cesium protactinium selenide (Cs4PaSe4) (I-42m, tetragonal) / r2SCAN+rVV10 shifted to the HSE06 gap / index of refraction at 589 nm for light polarized perpendicular to the c-axis 1.93 / refractive index n_c at 589 nm 1.94
CrTi3Sb2P6O24 (P1, triclinic) / r2SCAN+U / saturation magnetization 0.050 T